Within r2SCAN+D4, ordered In0.5Ga0.5AlO3 in Cm is found to have a hole mass (harmonic mean over directions) of 1.157 m_e.
PbGe3STe3 in Pm was studied in rev-vdW-DF2 (remark: doubtful), where its hole mass (harmonic mean over directions) equals 0.837 m_e.
SrCaZr2Nb4O16 in C2 was studied in WC, where its hole mass (harmonic mean over directions) equals 1.874 m_e.
Within PBE, Li6La2C2SeS in Cm (remark: doubtful) is found to have a hole mass (harmonic mean over directions) of 1.225 m_e.